{"formula": "amorphous Ga2O3", "case": "Ga atom (bonded to 5 O; 3.07 Å from the defect) at interstitial H (charge -1; as a hydroxyl; nearest metals Ga at 2.5 Å, Ga at 2.5 Å, Ga at 2.7 Å, Ga at 2.9 Å and Ga at 3.1 Å)", "xc": "HSE06 on r2SCAN geometries", "remark": "such values missed their lab check; a learned potential made the glass; metals trap two of the electrons", "⁷¹Ga quadrupole coupling C_Q (eQV_zz/h) [MHz]": 25.5}
{"formula": "amorphous Ga-Zn mixed oxide with a molar Ga-to-Zn ratio of 2:1", "case": "Ga atom (bonded to 4 O; 3.54 Å from the defect) at interstitial H (charge -1; as H on metal; nearest metals Ga at 1.5 Å, Ga at 3.3 Å, Zn at 3.3 Å, Ga at 3.3 Å and Ga at 3.4 Å)", "xc": "DFT-r2SCAN", "remark": "such values missed their lab check; a learned potential made the glass; usually not the lowest form at this charge; includes a lasting rearrangement of the glass", "⁷¹Ga quadrupole coupling C_Q (eQV_zz/h) [MHz]": 10.6, "asymmetry ηQ of the quadrupole coupling tensor": 0.06}